Simulation summary

atomic F adsorbed on hydroxylated β-Ga2O3(010), with 5.8 terminal OH and 5.8 bridging OH per nm², adsorbate loading of 0.73 per nm²; r2SCAN+rVV10 (remark: a bond of the surface opens); shortest F_ads–Ga_surf bond distance 1.83 Å; shortest O-H···F hydrogen bond length, from surface H to acceptor F 1.87 Å
atomic F adsorbed on GaN(0001), with H on three in four of the top Ga atoms, adsorbate loading of 0.95 per nm²; r2SCAN+rVV10 (remark: a self-trapped state could be lower; the gap nearly closes, so it's sensitive to the cell and method; the slab has an unscreened polarization field; at best metastable, as a reacted form is lower in r2SCAN+rVV10); shortest F_ads–Ga_surf bond distance 1.76 Å